{"formula": "orthorhombic TbAl₄", "sg": "No. 74", "case": "(0 0 1) facet", "xc": "r2SCAN meta-GGA", "work function [eV]": 4.05}
{"formula": "Chevrel-phase YbMo₆S₈", "case": "(101̄1) facet", "xc": "r2SCAN meta-GGA", "work function [eV]": 4.84}
{"formula": "cubic Au₂TiAl", "sg": "No. 225", "case": "(3 3 1) facet", "xc": "r2SCAN meta-GGA", "work function [eV]": 4.55}
{"formula": "Hf2N", "sg": "P42/mnm", "case": "(111) surface", "xc": "r2SCAN meta-GGA", "work function [eV]": 4.06}